First-principles data

When La5CoAu2 (Pbam) is calculated with r²SCAN, the average volume per atom is 29 Å³/atom. When Ra2SrSe3 (P-3m1) is calculated with r²SCAN+rVV10, the average volume per atom is 36 Å³/atom.